According to DFT-HSE06, the (010) surface of Ag2HgGeSSe3 [Cm] (12.4 Å film) has an ionization energy of 6.38 eV.

According to DFT-r2SCAN, Ag12SnGeS2O16 [I-4m2] has a ρ_calc of 6.587 g/cc, an average nearest-neighbor distance of 1.888 angstrom, an a of 7.027 angstrom, a c of 18.44 angstrom, an average nearest-neighbor distance around Ge (CN = 4) of 1.767 angstrom and an average nearest-neighbor distance around Sn (CN = 4) of 1.964 angstrom.

At the r²SCAN+rVV10 level, Mn_Nb in NbW3Mo2C3 [P3m1] (1/4 substitution) shows a density of states N(E) averaged over approximately E_F ± 0.4 eV of 0.448 states/eV per atom.

According to DFT-r2SCAN, the (010) surface of YPdGa2 [Cmcm] (d_slab = 5.0 Å) has a density of states N(E) averaged over approximately E_F ± 0.2 eV of 0.661 states/eV per atom.

According to PET-MAD-S 1.6 (machine-learned potential), the (10-10) surface of Y3AuAl3Ge2 [P-62m] (d_slab = 6.0 Å) has a specific surface energy of 1.20 J m⁻².

At the r²SCAN+rVV10 level, the (100) surface of SrPdAgSi2 [I-4m2] (d_slab = 6.5 Å) (remark: doubtful: it includes the strain energy of another functional's geometry) shows a specific surface energy of 1.25 J m⁻².

According to BEEF-vdW, the (010) surface of MgAu3Zn4 [C2/m] (d_slab = 7.3 Å) (remark: doubtful) has a density of states N(E) averaged over approximately E_F ± 0.2 eV of 0.335 states/eV per atom.

According to RS-DDH, Ir_Al (site 1 of 4) in kyanite (Al2SiO5) (1/8 substitution) has a computed widest band gap in the vicinity of the Fermi level of 6.362 eV and a computed electronic gap between occupied and empty levels of 6.362 eV. As measured, undoped Al2SiO5 (kyanite, P-1) has a band gap of 9.4 eV (300 K, normal-incidence specular reflectance).

According to r²SCAN+SOC, Sn_Pt^0 (12-fold site) in Pt5AlSn [P4/mmm] (28 atoms/cell) has a density of states N(E) averaged over approximately E_F ± 0.4 eV of 0.262 states/eV per atom.

At the DFT-r2SCAN level, the (100) surface of SrMgSi [Pnma] (d_slab = 7.7 Å) shows a specific surface energy of 1.06 J m⁻².

According to DFT-PBEsol, the (010) surface of W5Ag [Cmmm] (d_slab = 13.9 Å) has a density of states N(E) averaged over approximately E_F ± 0.2 eV of 1.001 states/eV per atom.

According to SevenNet-0 (machine-learned potential), Sc8Fe3RuPd4 [I4/mmm] has an aggregate shear-wave velocity V_S of 1.583 km s⁻¹ and a θ_D from elastic constants of 209.8 K.

According to DFT-PBEsol, VTiSi4 [F222] has a volume of 13.2 Å³/atom.

According to DFT-PBEsol, Bi substituting for S in Mg2AgInS4 [I-42m] (12.5% Bi) has a computed widest band gap in the vicinity of the Fermi level of 0.256 eV and a computed electronic gap between occupied and empty levels of 0.000 eV.

At the DFT-r2SCAN level, the (11-20) surface of LaRuCo2 [R3m] (4.1 Å film) shows a WF of 3.74 eV.

At the DFT (LDA) level, the (11-20) surface of KBiSSe [R3m] (d_slab = 4.2 Å) shows an EA of 2.58 eV.